{"formula": "am-NbN", "case": "without spin polarization, covalent radii sum plus 0.45 Å tolerance for neighbours", "xc": "DFT (r2SCAN)", "remark": "a learned potential made the glass", "mean bond length between neighboring nitrogen and niobium atoms [Å]": 2.19, "mean d(Nb-Nb) [Å]": 3.15}